First-principles data

| formula | symmetry | system | method | remark | result |
|---|---|---|---|---|---|
| ordered Sc0.125Al0.875N | Cm, monoclinic | Ag replacing Al, ordered compound, not a random alloy, Wyckoff site 2a, 4 × N at d_avg = 1.91 Å | DFT-r2SCAN | - | shortest Ag–N bond length, q = -2 2.25 Å; magnitude of the Ag displacement from its lattice site for defect charge -2 0.16 Å |
| zincblende boron nitride | - | Ag interstitial | DFT-r2SCAN | the guest may have taken a host atom's site | shortest Ag–N bond length, q = +1 1.93 Å; shortest Ag–N bond length, q = -1 1.92 Å |